5-layer stack of H-MoTe2 in AbA CaC AbA BcB CaC stacking, sites lettered from the bottom, anions in capitals
functional: r2SCAN+rVV10
vdW gap d_vdW between layers 1 and 2 from the bottom (atomic plane to atomic plane): 3.565 Å
vdW gap d_vdW between layers 2 and 3 from the bottom (atomic plane to atomic plane): 3.558 Å
vdW gap d_vdW between layers 3 and 4 from the bottom (atomic plane to atomic plane): 3.555 Å
vdW gap d_vdW between layers 4 and 5 from the bottom (atomic plane to atomic plane): 3.565 Å